First-principles data

| compound | symmetry | case | functional | result |
|---|---|---|---|---|
| Co₂AgAl | P3m1, no. 156 | [11̄00] axis strained uniaxially by +1% | r²SCAN | density of states within about 0.2 eV of the Fermi level 0.438 states/eV per atom; mean Fermi velocity 4.247 10⁵ m/s; spin polarisation near the Fermi level -36.02 %; largest spin moment on one atom 2.084 μB; energy relative to the unstrained cell 0.557 meV/atom; uniaxial stress, positive in tension 1.492 GPa |
| Nb₃V₂Fe | P2/m, no. 10 | - | r²SCAN | density of states within about 0.4 eV of the Fermi level 1.056 states/eV per atom; highest zone-centre vibration of the computed cell 269.4 cm⁻¹ |
| L12 trititanium aluminide | - | - | r²SCAN | density of states within about 0.2 eV of the Fermi level 0.972 states/eV per atom; Drude plasma energy (mean over directions) 3.288 eV; resistivity times mean free path, ρλ (mean over directions) 12.30 10⁻¹⁶ Ω m² |
| RbLiCdO₂ | C2/m, no. 12 | (001) biaxial strain, ε = +2% | r²SCAN | longest distance from Li to its first shell of neighbours 2.088 Å; strain normal to the (001) plane -1.645 % |